Computed values

* pseudocubic CdIn2Se4: r2SCAN and r2SCAN+rVV10 electronic dielectric constant 6.69, ε_ion 3.63, refractive index 2.59, birefringence 0.025, optical reflectivity at photon energies below E_g 0.196, optical polarizability 31.3 Å³ per formula unit